DFT results

Crystal & Symmetry & System & Functional & Remark & Result \\
\hline
sixth intermediate in the aqueous cleavage of the Si-N bond of Si(NH2)F2-NH2 (a cluster model of silicon nitride) by F⁻ & - & 3 further explicit waters, etchant at 1 mol/L, associative path; at this point: adduct & B3LYP-D4/C-PCM & - & d(Si–N) for the bond to the leaving group 1.955 angstrom; new-bond length d(Si–O) 1.659 angstrom; ∠(new ligand–central atom–leaving group) 94 degrees \\
gas-phase reaction AlH2Cl → AlH2 + Cl & - & - & a collision-limit estimate on PBE0-D3(BJ) with Lindemann falloff & not checked against measurements & log k upper limit (base 10, k in s⁻¹) at 300 °C and 100 Pa N2 -31.7 \\
rutile stannic oxide & P4_2/mnm, no. 136 & Zn_Sn–Sb_Sn complex, charge -1, atom: Sb with 6 O at 1.94 to 2.04 Å, part of the defect & HSE06 ΔSCF on r2SCAN geometries & such values missed their lab check, which had only other elements & Sb 3d binding energy minus that of antimony substituting for tin in charge state +1 -0.99 eV \\
dissociative electron attachment to gas-phase MoCl5(NH2) yielding Cl⁻ and MoCl4(NH2) & - & - & ωB97M-V//ωB97X-D3(BJ) & not checked against measurements; far from the other functionals & thermodynamic threshold (T = 0 K) -2.72 eV \\
Sn on B's site beside an adatom of H in free-standing monolayer h-BN & - & - & rev-vdW-DF2 & - & charge state with the lowest formation energy at midgap EF 0.00 e \\
the gas-phase reaction Li(OMe) → LiH + HCHO & - & - & PBE0-D3(BJ) & not checked against measurements; the saddle lies below the separated products & enthalpy of activation at 298 K (one step) 171.4 kJ/mol; ΔS‡ (298 K, 1 bar), one step 18 J/(mol K) \\
amorphous In-Ga-O with In:Ga = 1:5 & - & Ga atom (neighbours O at 1.83, 1.85 and 1.90 Å; nearest metal Ga at 3.15 Å; 1.72 Å from the defect) at an O vacancy (charge +1; the missing O was bonded to 3 Ga; nearest metals Ga at 1.7 Å, Ga at 1.8 Å, Ga at 2.3 Å, Ga at 2.7 Å and Ga at 3.4 Å) & r2SCAN meta-GGA & a learned potential made the glass; the structure isn't a minimum in HSE06; this form is never the stable one in HSE06 & integrated s spin density within the atom's PAW sphere 0.040 electrons; on-site p spin magnetisation within the PAW radius 0.054 electrons; nd↑ − nd↓ in the atom's PAW sphere 0.013 electrons \\
Sn in place of one Ti atom 1.8 Å below the Si-terminated C54-TiSi2(111) surface & - & axes a < b < c, Sn relaxes off the site & r2SCAN+rVV10 on rescaled rev-vdW-DF2 geometries & the same calculation in rev-vdW-DF2 missed its lab check on pure metals; the clean surface is partly reconstructed; metastable, as the impurity lies lower away from the site & impurity formation energy E_form for Sn in place of Ti, relative to the elemental solids α-Sn and Ti 3.64 eV; segregation energy E_seg with respect to the same type of site at a depth of 4.7 Å (negative if this site is favoured) -1.28 eV \\
monoclinic hafnium dioxide & - & H_i–La_Hf complex, charge +1, spin 1/2, about C1 symmetry, nucleus: La with 7 O at 2.28 to 2.45 Å and 1 H at 2.85 Å, part of the defect, 2.34 Å from the atom with the most spin & HSE06 hybrid DFT & - & net unpaired spin inside the atomic Voronoi polyhedron 0.024 electrons; PAW-sphere s spin population of the atom 0.003 electrons; spin-up minus spin-down p occupation in the atom's PAW sphere 0.016 electrons; atomic d spin population ρd (PAW sphere) 0.004 electrons; Nf↑ − Nf↓ in the atom's PAW sphere 0.003 electrons \\
reaction SiClOH* → OH* + SiCl* on Mo/Si-terminated tetragonal MoSi2(110) & - & - & r2SCAN+rVV10//rev-vdW-DF2 & not checked against measurements & reaction energy with each species adsorbed separately 0.08 eV \\
intermediate in the aqueous cleavage of the Ga-O bond of Ga(OH)2(H2O)-OSn(OH)3 (a cluster model of an oxide of In, Ga, Zn or Sn, such as IGZO or ITO) by H2O2 (keeping its O-O bond) & - & 3 further explicit waters, etchant at 1 mol/L, a path on which the metal first binds the new group; at this point: with the bond whole and a new group other than water on the metal & ωB97M-V/SMD//B3LYP-D4 & - & Wiberg bond order (WBO) of the gallium–oxygen bond to the leaving group 0.49; IAO charge on the central Ga atom 1.38 e; q_IAO(leaving O) -0.83 e \\
amorphous In-Ga-Zn-O (In:Ga:Zn = 10:1:1) & - & O atom (neighbours In at 2.11 Å (which has 5 O), In at 2.12 Å (6 O), In at 2.14 Å (6 O); 2.59 Å from the defect) at interstitial H (charge -1; as H on metal; nearest metals Zn at 1.8 Å, In at 2.0 Å, In at 2.1 Å, Zn at 3.2 Å and In at 3.3 Å) & r2SCAN ΔSCF & not checked against measurements; a learned potential made the glass; usually not the lowest form at this charge; without the cell's charged background, about 0.2 eV higher per unit of positive charge & XPS chemical shift ΔEb of the O 1s level relative to its mean in the defect-free film -0.75 eV \\